First-principles data

1. ZnInGaO4 (IGZO) [R3m, rhombohedral], vacancy on O's site, ordered model, (1 Ga + 3 In)-coordinated O site, charge +2, no free-carrier scattering, 1e20 defects/cm³, averaged over directions: PBEsol (partly with r2SCAN force constants) + T-matrix and Boltzmann transport (remark: the same calculation in r2SCAN missed its lab check on dopants that give free carriers; the defect's scattering is probably a little low; the real, disordered material conducts heat much less well; a lower structure may have been missed; this charge state may not be the stable one) lattice thermal conductivity κ_L at 300 K for a boundary mean free path of 20 nm 4.71 W/m·K, lattice thermal conductivity κ_L at 300 K for a boundary mean free path of 100 nm 7.92 W/m·K, lattice thermal conductivity κ_L at 300 K for a boundary mean free path of 1000 nm 13.4 W/m·K
2. Nb (columbium) [Im-3m, cubic], free-standing 1.73 nm diameter [111] nanowire, 37 atoms per repeat: r2SCAN (remark: magnetic here, unlike the bulk, perhaps spuriously) mean change in bond length after relaxation, relative to the as-cut structure -1.5 %, max. NW cross-sectional width (nucleus to nucleus) 15.7 Å
3. Zr(NEtMe)4 adsorbed on Ru(0001), with a full layer of H in fcc hollows, coverage 0.63 per nm², intact: r2SCAN+rVV10 adsorption-induced deformation energy of the surface 0.01 eV, molecular deformation energy on adsorption 0.30 eV, adsorbate-surface interaction energy E_int at the adsorbed geometry -1.50 eV, E_ads,nl (nonlocal dispersion part of the adsorption energy) -1.08 eV
4. gas-phase reaction Bi(OH) → Bi + OH: ωB97M(2)//PBE0-D3(BJ) (remark: not checked against measurements) bond dissociation enthalpy at 298 K 266.3 kJ/mol
5. initial complex formed between CuI and CH3OH in the gas phase before protolytic cleavage to Cu(CH3O) and HI, singlet: ωB97X-D3(BJ) hydrogen–iodine distance for the bond that the reaction forms 4.83 Å, MBO of the H–I bond that forms in the reaction 0.00
6. amorphous MoO3, OH coverage 4.1 nm⁻² (native MoOx model), MoO2Cl2 adsorbed on a full inhibitor layer of acetylacetone (enol) (bound by Hacac + OH* → C5H7O2* + H2O; 4.1 per nm²), less one molecule per cell,, 1.46 nm² cell: HSE06-D3(BJ)//r2SCAN+rVV10 (remark: not checked against measurements; it binds more strongly between the inhibitors; one patch of a glass that a learned potential made; the inhibitor has turned some surface atoms into loose molecules, and may etch) adsorption energy for molecular (undissociated) adsorption, negative if favourable -0.73 eV
7. Si-terminated MnP-type PtSi(100) with a flat, clean surface, cut with its top layer 0.81 Å above the next (Si) layer, primitive surface cell: r2SCAN + Boltzmann transport (remark: this method missed its lab check on pure metals) degree of diffuse electron scattering, 1 - p (0 when purely specular) 0.236, thickness-normalized surface resistivity contribution, Δρ·t per surface, thick film, current-direction average 7.31 μΩ cm nm, excess resistivity × film thickness per surface, thick-film limit, for current flow along [010] 11.35 μΩ cm nm, excess resistivity × film thickness per surface, thick-film limit, for current flow along [001] 3.17 μΩ cm nm, diffuse fraction (1 − p) for the unrelaxed atomic positions, 0 for mirror-like reflection 0.269, (ρ_film − ρ_0)·t/2 for a thick film with two identical, totally diffuse surfaces 31.04 μΩ cm nm
8. amorphous mixed oxide of indium, gallium and zinc in the atomic proportions 2:1:1, O atom (bonded to 4 In; 3.08 Å from the defect) at an O vacancy holding two H (charge +2; as one H on metal and a hydroxyl; the missing O was bonded to 3 In and 1 Zn; nearest metals Zn at 1.8 Å, In at 2.1 Å, In at 2.4 Å, In at 2.4 Å and Ga at 3.8 Å): HSE06 on r2SCAN geometries (remark: such values missed their lab check; a learned potential made the glass) nuclear quadrupole coupling constant C_Q of ¹⁷O -2.92 MHz
9. amorphous SiO2 with a methylated surface, used as a model of SiOCH, having 2.8 Si-CH3 and 1.4 OH per square nanometer, reaction HCOOH → CH2O2(CH3)* (in which the surface's Si-C bond parts, with what it took from the surface in brackets), 1.45 nm² cell, gas at 10 Pa: transition-state theory on optB88-vdW//r2SCAN+rVV10 (remark: r2SCAN+rVV10 missed its lab check on sticking probabilities; one patch of a glass that a learned potential made; the slab may have a lower form; with estimated vibrations) log10(net TOF / s⁻¹) at 150 °C, without competing reactions -29.9, log10(net TOF / s⁻¹) at 250 °C, without competing reactions -24.3, log10(net TOF / s⁻¹) at 350 °C, without competing reactions -20.6, log10(net TOF / s⁻¹) at 450 °C, without competing reactions -17.8
10. a-Si3N4 surface bearing 4.3 NH2 groups and 4.3 NH groups per nm², reaction Mo(cht)(CO)3 → Mo(cht)(CO)2* + CO (Mo(cht)(CO)3 = tricarbonyl(cycloheptatriene)molybdenum) at a full inhibitor layer of butanal (bound by butanal → C4H8O*; 0.9 per nm²), 1.16 nm² cell: rev-vdW-DF2//r2SCAN+rVV10 (remark: not checked against measurements; an unconfirmed saddle; its edge-sharing tetrahedra may be unusually reactive; one patch of a glass that a learned potential made; the slab has a lower form) E_TS relative to the separated reactants 0.61 eV, barrier height measured from the adsorbed state 1.43 eV, E_TS(inhibited) − E_TS(uninhibited), each at its best site -0.12 eV
11. one Fe atom on free-standing 1L 1H-MoS2 with a 21.8°-misoriented 5-7 tilt boundary with Mo-Mo bonds: r2SCAN+rVV10 (remark: not checked against measurements; leaving the opening costs more) activation energy for penetration of the sheet from the site where it lands 0.84 eV
12. gaseous ReO⁺, quintet, cation of: rhenium monoxide: ωB97M-V//ωB97X-D3(BJ) (remark: a ground state's spin is unsure) electronic energy difference (triplet minus quintet) 0.00 eV
13. CuAl2 (copper dialuminide) [I4/mcm, tetragonal], Cr substituting for Cu: optB86b-vdW on r2SCAN geometries μ(Cr) 1.86 μB
14. AlN (aluminium nitride) [P6_3mc, hexagonal], Mn on Al's site at the I2 stacking fault on (0001), charge -1: r2SCAN magnetic moment of Mn at the site nearest the fault plane 4.21 μB, local magnetic moment on Mn in the bulk-like region away from the fault 4.26 μB
15. a-TiO2 slab with 4.1 surface OH per nm², reaction TiCl4 → TiCl3* + Cl*, 1.46 nm² cell: optB88-vdW//r2SCAN+rVV10 (remark: r2SCAN+rVV10 missed its lab check on barriers; one patch of a glass that a learned potential made; the adsorbed molecule has a nearly broken bond) barrier height measured from the adsorbed state 0.54 eV
16. free-standing (100) slab of tetragonal (P42/nmc) HfO2 with 8 cation layers, indexed on a 3.6 × 3.6 × 5.2 Å cell, with 2 × (O replaced by 2 F) on each face per 37 Å² cell: r2SCAN+rVV10 (remark: not checked against measurements; it may have no barrier to the lower form; only metastable) interlayer separation Δz between cation planes 1 and 2 (plane 1 at the surface, two-face average) 1.693 Å, interlayer separation Δz between cation planes 2 and 3 (plane 1 at the surface, two-face average) 1.811 Å, interlayer separation Δz between cation planes 3 and 4 (plane 1 at the surface, two-face average) 1.761 Å, interlayer separation Δz between cation planes 4 and 5 (plane 1 at the surface, two-face average) 1.805 Å
17. Si0.5Ge0.5(100)(2×1) at 1 ML Cl coverage (one Cl on each dimer atom), SiH4 adsorbed, 1.22 nm² cell, gas at 10 Pa: transition-state theory on rev-vdW-DF2//r2SCAN+rVV10 (remark: not checked against measurements; one random arrangement of the alloy) log10 of the fractional coverage of physisorbed or chemisorbed intact molecules in equilibrium with the gas at 250 °C, not counting reactions -8.2
18. HfSiO4 [I41/amd], vacancy of O next to a vacancy of O, charge -1, spin 1/2, about C1 symmetry, nucleus: O with 1 Si at 1.70 Å and 2 Hf at 2.08 to 2.22 Å, 4.08 Å from the atom with the most spin: HSE06 (remark: this charge is never the stable one) ¹⁷O principal hyperfine coupling constant (smallest in magnitude) -13.3 MHz, ¹⁷O principal hyperfine coupling constant (middle by magnitude) -13.7 MHz, ¹⁷O A-tensor eigenvalue of largest magnitude -19.3 MHz, core correction A_1c to the ¹⁷O Fermi-contact hyperfine coupling 1.09 MHz
19. zinc blende indium monophosphide [F-43m, cubic], Si substituting for P, net spin 1 μB at charge 0 and 0 μB at charge -1: DD-r2SCAN (remark: such values missed their lab check) ħΩ (charge 0, 0/-1 configuration coordinate) 12 meV, Franck–Condon energy E_FC in final charge state -1, from the ground-state geometry of initial charge state 0 0.13 eV, Huang–Rhys factor in charge state -1, starting from the geometry of charge state 0 6.7, ħΩ (charge -1, 0/-1 configuration coordinate) 17 meV, emission FWHM at 0 K for electron capture in charge state 0 0.14 eV
20. monoclinic HfO2, space group P21/c, with Gd on 12.5% and Ta on 12.5% of cation sites, stress-free, one quasi-random Hf24Gd4Ta4O64 cell: LDA average low-frequency dielectric constant at constant strain 18.7, smallest principal static relative permittivity, strain-clamped 15.0, intermediate principal clamped static permittivity ε^S 19.5, largest principal static dielectric constant at fixed strain 21.6
21. beta-gallium sesquioxide, F substituting for O, threefold (two octahedral Ga neighbors) O site, charge +1, no free-carrier scattering, 1e20 defects/cm³: HSE06 (partly with r2SCAN force constants) + T-matrix and Boltzmann transport (remark: the same calculation in r2SCAN missed its lab check on dopants that give free carriers; the defect's scattering is probably a little low) average phonon-defect scattering rate at 1.5 THz due to force-constant changes only 0.57 ns⁻¹, average phonon-defect scattering rate at 2 THz due to force-constant changes only 2.7 ns⁻¹, average phonon-defect scattering rate at 3 THz due to force-constant changes only 17 ns⁻¹, average phonon-defect scattering rate at 4 THz due to force-constant changes only 33 ns⁻¹, average phonon-defect scattering rate at 6 THz due to force-constant changes only 41 ns⁻¹
22. WC (tungsten monocarbide) [P-6m2, hexagonal], free-standing 1.17 nm thick (11-20) film, 8 atomic layers, 300 K, current along [0001]: r2SCAN (remark: not checked against measurements; magnetic here, unlike the bulk, perhaps spuriously; functionals differ widely on its moments) ballistic conductance per unit width G/W 6.61 G₀/nm, specific ballistic conductance G_b/A 0.439 ×10¹⁵ S/m², ballistic conductance per unit area relative to bulk 1.98, fraction of bulk conductivity at the same constant scattering time 1.61, percentage of ballistic conductance carried by majority-spin electrons 65 %
23. gas-phase ion-pair formation e⁻ + CH2Ph → Ph⁺ + CH2⁻ + e⁻, parent molecule: benzyl radical: r2SCAN-D4//ωB97X-D3(BJ) (remark: not checked against measurements) 0 K thermochemical threshold energy 12.77 eV
24. Al(N(CH3)2)(CH3) adsorbed on Al/Sc-terminated Al3Sc(111): r2SCAN+rVV10//rev-vdW-DF2 (remark: the same calculation in rev-vdW-DF2 missed its lab check) formation energy (reference phases: Al(s), CH4(g), NH3(g), H2(g)) 1.04 eV